When LiPd2Al (213) (I4/mmm) is calculated with r²SCAN+rVV10, the work function is 4.00 eV. We ran DFT (r2SCAN) on Fe3As (Pm-3n) and found that its density is 8.13 g/cm³, its energy above competing phases is 35 meV/atom, its cohesive energy is 4.24 eV/atom and its states at Fermi level is 0.55 per eV per atom.